Crystal  Case  Theory  Remark  Core-level Cl 2p3/2 binding-energy shift (relative to Cl bonded to Al in gaseous AlMe2Cl, after adding the adsorbate-free surface's work function) [eV]
fully NH-covered TiN(111), with NH on the N sites that continue the bulk lattice  Cl atom (bonded to Al; accepting 2 H bonds from N) of intact adsorbed AlMe2Cl, areal coverage of 1.08 per square nanometer  PBEsol ΔSCF on r²SCAN+rVV10 geometries  not checked against measurements; an idealized termination; a bond of the surface opens; the hole is probably overscreened in this small cell  -4.01